Within HSE06, monoclinic LuS2 in P21/c, monoclinic (constrained to the GdS2 lattice) is found to have a computed smallest direct gap of 2.362 eV.
rhombohedral HfAl3C3Si in R3m, rhombohedral was studied in HSE06, where its density of states within about 0.2 eV of the Fermi level equals 0.385 states/eV per atom.